DFT results

Gd2Cu2As3O [P4/nmm] by r2SCAN+rVV10 -> calculated electronic band gap 0.0 eV
Fe2Mn7Sb8 [Cm, #8] by r²SCAN -> mean atomic volume 20 Å³/atom
H2I2K [P-4m2, #115] by r²SCAN -> mass per unit volume 3.39 g/cm^3, energy relative to competing phases 27 meV per atom, E_coh per atom 2.27 eV/atom
B2MgNi3 [P6/mmm, #191] by r²SCAN -> bulk modulus B0 201 GPa